First-principles data

gas-phase TS for protolytic formation of MoBrF5 from MoF6 and HBr with release of HF, reaction path with 2S+1 = 1 by ωB97X-D3(BJ) -> forming H–F bond length 1.27 Å, forming-bond H-F Mayer BO 0.29
an intermediate of the gas-phase protolysis PtHF5 + H2 → PtH2F4 + HF, triplet, whose only reacting bonds are the old Pt-F and the new H-F by ωB97X-D3(BJ) -> H–F distance (bond formed in the reaction) 0.94 Å, MBO(H–F) for the bond formed during the reaction 0.92
the transition state of the gas-phase protolysis WF3I3 + HI → WF2I4 + HF, singlet path by ωB97X-D3(BJ) -> forming H–F bond length 1.28 Å, forming-bond H-F Mayer BO 0.28
pre-reaction complex of the gas-phase protolysis ReF6 + HN(CH3)2 → Re(N(CH3)2)F5 + HF, spin multiplicity 2 by ωB97X-D3(BJ) -> H–F distance (bond formed in the reaction) 1.97 Å, MBO(H–F) for the bond formed during the reaction 0.00